Q: What does r2SCAN meta-GGA give for tetragonal MgRh4Zn2Si (P4/mmm, tetragonal)?
A: The ε″ (interband, 0.5 eV) is 26, the ε″ (interband, 0.75 eV) is 21, the ε″ (interband, 1 eV) is 19, the ε″ (interband, 1.25 eV) is 16, the ε″ (interband, 1.5 eV) is 16 and the ε″ (interband, 2 eV) is 17.

Q: What does HSE06 hybrid DFT give for monoclinic NaMoO(PO4) (C2/c, monoclinic)?
A: The maximum absolute site-projected moment within Mo spheres is 1.05 μ_B.

Q: What does r2SCAN meta-GGA give for monoclinic Rb3Cd2SbO6 (C2/m, monoclinic)?
A: The mean Bader charge on rubidium atoms is 0.83 e, the mean Bader charge on cadmium atoms is 1.25 e, the mean Bader charge on antimony atoms is 2.92 e and the mean Bader charge on oxygen atoms is -1.32 e.

Task: estimate the r2SCAN+U result for monoclinic Ba2PuO5 (C2/c, monoclinic).
Answer: EFG Vzz (Ba) 10.9 ×10²¹ V/m², Ba quadrupolar asymmetry parameter ηQ 0.47, absolute value of the nuclear quadrupole coupling constant of barium 61.9 MHz and Ba NQR frequency ν_NQR (highest line) 32.1 MHz